Computed values

| Compound | Symmetry | System | Theory | Lowest zone-center optical phonon frequency (negative if imaginary) [1/cm] |
|---|---|---|---|---|
| CuInSn6 | R-3 | - | DFT-PBEsol | 24.42 |
| Sn₃NiFe₂ | Cmmm | - | DFT-HSE06 | 76.84 |
| phenanthrene (C₁₄H₁₀) | - | under an applied pressure of 4 GPa | r2SCAN+D3(BJ) | 42.00 |
| TaNb2VN4 | Pmm2 | at 3 GPa | PET-MAD-S 1.6 (machine-learned potential) | 176.5 |